DFT results

compound & space group & system & functional & remark & surface energy [J/m2] \\
\hline
Hf2Ti3N4 & P-3m1 & (0001) surface, ending in Ti over N and Hf & r2SCAN & - & 2.56 \\
CaMg4Au & #51 & (101)-oriented surface, terminated by a half layer of Mg over Ca & r2SCAN & - & 0.78 \\
W3P & #121 & (100)-oriented surface, terminated by W over P, 2 W and 2 W & r2SCAN & - & 2.51 \\
Ca2Fe2Si2C & #12 & (001)-oriented surface, terminated by Ca over Si & r2SCAN & - & 0.80 \\
Hf2Ga & #140 & (100)-oriented surface, terminated by Hf over Ga & r2SCAN & - & 2.28 \\
CdZnSe2 & P-4m2 & (001) surface, ending in half a plane of Zn over Se & r²SCAN+rVV10 & - & 0.61 \\
Sc3Bi2Te & #12 & (010)-oriented surface, terminated by Sc2BiTe over Sc2Bi2 & r²SCAN+rVV10 & - & 1.02 \\
Sr2SnVO6 & #14 & (111)-oriented surface, terminated by O (out of 4 O) over 3 O (out of 4 O) and O & r²SCAN+U & - & 1.05 \\
chekhovichite (Bi2Te2O5(TeO3)2) & - & (011)-oriented surface, terminated by O over BiTeO, O and TeO & r2SCAN & - & 0.47 \\
Y6AuS5 & #12 & (10-1)-oriented surface, terminated by Y6AuS5 over Y6AuS5 & r2SCAN & - & 0.79 \\
C8H10Cl2MnN4O2 & C2/c & (010) surface, ending in 2 Cl over 4 H (out of C2H4N2), 2 H, 2 O (out of MnC2H2O2), MnC2H2 (out of MnC2H2O2), C2N2 (out of C2H4N2) and 2 C & r²SCAN+rVV10 & - & 0.27 \\
CuGa3As2Se2 & #115 & (001)-oriented surface, terminated by a half layer of Cu over Se & r2SCAN & - & 0.35 \\
V8GaC4 & #12 & (114)-oriented surface, terminated by V8GaC4 over V8GaC4 & r2SCAN & - & 3.17 \\
alpha-ThSi2-type lanthanum disilicide & - & (001)-oriented surface, terminated by Si over La & r2SCAN & - & 0.95 \\
potassium hydrogen oxalate & #14 & (010)-oriented surface, terminated by KO over O & r²SCAN+rVV10 & - & 0.41 \\
MgPd2PtO6 & #65 & (021)-oriented surface, terminated by 2 O over O & r2SCAN & - & 1.22 \\
AgPdF6 & P-1 & (01-1) surface, ending in F over F and F & r2SCAN & - & 0.34 \\
TmNiGe2 & #63 & (131)-oriented surface, terminated by Ni over Ge & r2SCAN & - & 1.03 \\
CuAu-type InGaP2 & - & (112)-oriented surface, terminated by P over InGa & r2SCAN & - & 0.77 \\
O3-type potassium chromite & - & (10-11)-oriented surface, terminated by a half layer of K over O & r²SCAN+U & The ionisation energy lies outside the usual range, so it may be wrong & 0.88 \\
Sr7GeN6 & #60 & (112)-oriented surface, terminated by 2 Sr (out of Sr3N) over SrN (out of Sr3N) and Sr & r2SCAN & - & 0.86 \\
Li2AuSn2 & #141 & (103)-oriented surface, terminated by Li over Li and AuSn2 & r2SCAN & - & 0.66 \\
dinickel germanide & #194 & (11-20)-oriented surface, terminated by Ni2Ge over Ni2Ge & r2SCAN & - & 1.44 \\
Zn2In2O5 & #160 & (11-20)-oriented surface, terminated by Zn2In2O5 over Zn2In2O5 & r2SCAN & - & 0.94 \\
La5Ru2 & #15 & (001)-oriented surface, terminated by a half layer of La over La and La & r2SCAN & - & 0.86 \\
BaNi(SO4)2 & #12 & (100)-oriented surface, terminated by O over O & r²SCAN+U & - & 0.45 \\
IrV3O9 & #15 & (001)-oriented surface, terminated by a half layer of IrO over O & r²SCAN+U & - & 1.21 \\
La2TiVO6 & #14 & (10-1)-oriented surface, terminated by O over O and O & r²SCAN+U & - & 1.39 \\
NbMo7 & P4/mmm & (101) surface, ending in half a plane of NbMo over 2 Mo & r2SCAN & - & 3.30 \\
CaLa3Au2 & #26 & (010)-oriented surface, terminated by Ca over Au & r2SCAN & - & 0.72 \\
CaCu4In & #216 & (100)-oriented surface, terminated by a half layer of Ca over 2 Cu & r2SCAN & - & 1.22 \\
Mg3ZnO4 & P4/mmm & (110) surface, ending in Mg3ZnO4 over Mg3ZnO4 & r2SCAN & - & 1.02 \\